With PBEsol, we obtain for cubic LaAlO3 (at 2 gigapascals) an enthalpy difference with respect to the Imma structure of 4.650 meV atom⁻¹.